Simulation summary

Compound & Symmetry & Case & Theory & Remark & Result \\
\hline
(100)-oriented CoMnNi2 surface & I4/mmm & film thickness 3.5 Å & PBEsol & - & mean nearest-neighbour distance 2.376 Å; film thickness t from the outermost nuclear positions 2.419 Å; shortest interatomic distance 2.350 Å \\
SrHfO3 & R-3 & neutral Sr vacancy, 30-atom cell, from the pure elements & PBEsol & - & defect formation energy 9.11 eV \\
Au7Ag5 & C2/m & Zn substituting for Ag (next to 5 Ag and 7 Au), 1 in 15 & r2SCAN & - & a 12.42 Å; unit cell dimension b 4.152 Å; c-axis length 9.044 Å; mean dopant–neighbour distance over the 12 closest atoms 2.871 Å; relative change in volume per atom -0.546 % \\
Nb5Se4 & I4/m & - & MACE-MPA-0 (machine-learned potential) & - & E_form -0.72 eV/atom \\
AsGa4NP2 & Pm & neutral V_P (site 1 of 2), 32-atom simulation cell & r2SCAN & - & theoretical electronic gap between occupied and empty levels 0.000 eV \\
IrSe4Sn & C2/m & - & optB86b-vdW & - & theoretical bandgap 0.00 eV \\
CeCoSb2 & P4/nmm & - & PBEsol & - & magnetic moment 0.20 Bohr magnetons per atom \\
Ti3AlC & R-3m & Cl substituting for C, 1 in 7 & r²SCAN+SOC & doubtful: it includes the strain energy of another functional's geometry & substitution energy 2.78 eV \\
Cu5Al2Si & I4/mmm & (100) surface, 3.8 Å film & MACE-MPA-0 (machine-learned potential) & - & surface energy σ 1.18 J/m2 \\
ordered ZrPdCuGa0.5Al0.5 & P-4m2 & neutral Pd_Cu, 32-atom simulation cell & optPBE-vdW & - & density of states within about 0.4 eV of the Fermi energy 0.446 states/eV per atom \\
BaPtZn & P63/mmc & neutral Pt vacancy, 36-atom cell, from the pure elements & PBEsol & - & defect formation energy 1.63 eV \\
Al3In4P7 & R3m & - & PBEsol & - & theoretical largest energy gap near the Fermi level 0.988 eV; theoretical electronic gap between occupied and empty levels 0.988 eV \\